| formula | system | functional | remark | Pt 4f7/2 BE (vs. EF, one-point calibration to experiment) [eV] | Pt 4f7/2 chemical shift referenced to the substrate's own Pt 4f7/2 line [eV] |
|---|---|---|---|---|---|
| bare Pt(111) | surface Pt atom (bonded to 9 Pt, and to C and 2 Co of the adsorbate; 0.2 Å above the adsorbate-free surface's top heavy atom) beside the adsorbed product of the step CCTBA → CO* + C11H10Co2O5* (CCTBA dissociates at its Co-C bond), coverage 0.94 per nm² | RPBE ΔSCF on r2SCAN+rVV10 geometries | its lab check passed, but had no case like this; the program warned about the relaxation's electronic state; the product may have lower forms | 71.61 | 0.55 |